First-principles data

second transition state in the aqueous cleavage of the Si-O bond of Si(OH)3-OB(OH)3⁻ (a cluster model of borosilicate glass) by HF with H3PO4, 3 further explicit waters, etchant at 1 mol/L, its parts already together, associative path; at this point: H transfer
functional: B3LYP-D4/C-PCM
Si–O distance to the leaving group: 1.753 Å
imaginary frequency (absolute value): 266 cm-1

second transition state in the aqueous cleavage of the Si-O bond of Si(OH)3-OPO(OH)2 (a cluster model of phosphosilicate glass) by two HF, 3 further explicit waters, etchant at 1 mol/L, its parts already together, associative path; at this point: Si-O breaks
functional: B3LYP-D4/C-PCM
Si–O distance to the leaving group: 2.385 Å
imaginary frequency (absolute value): 56 cm-1

intermediate for Si-O bond breaking in wet etching of SiO2 by aqueous HF2⁻ (cluster model Si(OH)2F-OSi(OH)3), 4 further explicit waters, etchant at 1 mol/L, associative path; at this point: adduct
functional: B3LYP-D4/C-PCM
Si–O distance to the leaving group: 1.658 Å

first intermediate for cleavage by aqueous F⁻ of the Si–O bond joining SiF3 to OSi(OH)3 in a SiO2 cluster model, 6 further explicit waters, etchant at 1 mol/L, associative path; at this point: adduct
functional: B3LYP-D4/C-PCM
Si–O distance to the leaving group: 1.638 Å

the second transition state in the aqueous cleavage of the Si-O bond of Si(GeH3)3-OH (a cluster model of SiGe) by F⁻, 3 further explicit waters, etchant at 1 mol/L, associative path; at this point: Si-O breaks and 2 H transfers
functional: B3LYP-D4/C-PCM
Si–O distance to the leaving group: 2.546 Å
imaginary frequency (absolute value): 899 cm-1

third intermediate in the aqueous cleavage of the Si-O bond of Si(CF3)(OH)2-OSiH3 (a cluster model of a low-k film or a silane's monolayer) by water (helped by H3PO4), 3 further explicit waters, etchant at 1 mol/L, associative path; at this point: adduct
functional: B3LYP-D4/C-PCM
Si–O distance to the leaving group: 1.941 Å

transition state in the aqueous cleavage of the Si-O bond of Si(CH2Cl)(CH3)2-OSiH3 (a cluster model of a silylated oxide or low-k film) by HF with H3O⁺, 3 further explicit waters, etchant at 1 mol/L, its parts already together, direct path with no adduct; at this point: Si-F forms, Si-O breaks and 3 H transfers
functional: B3LYP-D4/C-PCM
Si–O distance to the leaving group: 1.843 Å
imaginary frequency (absolute value): 394 cm-1
forming Si–F bond distance: 2.017 Å
angle between the forming bond and the leaving-group bond: 175 deg

gas-phase proton-transfer reaction Si(OCH3)2(OH)2 + H2O → Si(OCH3)(OH)3 + CH3OH
functional: ωB97X-D3(BJ)
length of the newly formed Si–O bond in the first product: 1.64 Å
first-product Mayer bond order for the newly created Si–O bond: 1.26
Si Hirshfeld charge (first product): 0.56 e
interatomic distance R(H-O) of the newly created bond in the second product: 0.96 Å
Mayer bond index for the H-O bond formed in the second product: 0.98

aqueous species SiF3–OTi(OH)3, before any attack on the bond shown by the dash
functional: B3LYP-D4/C-PCM
Si–O distance to the leaving group: 1.567 Å

intermediate 3 for the HF-mediated scission of the Si–O bond in Si(OSiH3)2(OH)–OH (model cluster for SiO2) in water, 3 further explicit waters, etchant at 1 mol/L, associative path; at this point: adduct
functional: B3LYP-D4/C-PCM
Si–O distance to the leaving group: 1.860 Å
silicon–fluorine distance in the new bond: 1.720 Å
bond angle between the newly attached and departing groups: 180 deg

the first intermediate in the aqueous cleavage of the Si-O bond of Si(OH)3-OB(OH)2 (a cluster model of borosilicate glass) by two HF, 3 further explicit waters, etchant at 1 mol/L, its parts already together, associative path; at this point: adduct
functional: B3LYP-D4/C-PCM
Si–O distance to the leaving group: 1.764 Å
silicon–fluorine distance in the new bond: 1.731 Å
bond angle between the newly attached and departing groups: 177 deg

second TS in the H2F3⁻ cleavage of the Si-O bond of Si(CH3)(OH)2-OSi(OH)3 in water (cluster model of low-k organosilicate), 3 further explicit waters, etchant at 1 mol/L, associative path; at this point: H transfer
functional: B3LYP-D4/C-PCM
Si–O distance to the leaving group: 1.920 Å
imaginary frequency (absolute value): 168 cm-1

third transition state in the aqueous cleavage of the Si-O bond of SiF3-OSi(NH2)3 (a cluster model of silicon oxynitride) by H3PO4, 3 further explicit waters, etchant at 1 mol/L, associative path; at this point: 2 H transfers
functional: B3LYP-D4/C-PCM
Si–O distance to the leaving group: 1.786 Å
imaginary frequency (absolute value): 374 cm-1

the fourth transition state in the aqueous cleavage of the Si-O bond of SiF3-OSi(OH)3 (a cluster model of SiO2) by HF, 6 further explicit waters, etchant at 1 mol/L, associative path; at this point: Si-O breaks and H transfer
functional: B3LYP-D4/C-PCM
Si–O distance to the leaving group: 2.797 Å
imaginary frequency (absolute value): 47 cm-1

first transition state in the aqueous cleavage of the Si-O bond of Si(CH2CH2CF3)(OH)2-OSiH3 (a cluster model of a low-k film or a silane's monolayer) by acid hydrolysis with H3O⁺, 3 further explicit waters, etchant at 1 mol/L, associative path; at this point: Si-O forms and 2 H transfers
functional: B3LYP-D4/C-PCM
Si–O distance to the leaving group: 1.823 Å
imaginary frequency (absolute value): 121 cm-1
forming Si–O bond distance: 2.015 Å
angle between the forming bond and the leaving-group bond: 176 deg

first transition state in the aqueous cleavage of the Si-O bond of Si(OH)3-OB(OH)3⁻ (a cluster model of borosilicate glass) by H2F3⁻, 3 further explicit waters, etchant at 1 mol/L, associative path; at this point: Si-F forms
functional: B3LYP-D4/C-PCM
remark: continuum solvation is poor at so high a charge
Si–O distance to the leaving group: 1.629 Å
imaginary frequency (absolute value): 178 cm-1
forming Si–F bond distance: 2.153 Å
angle between the forming bond and the leaving-group bond: 83 deg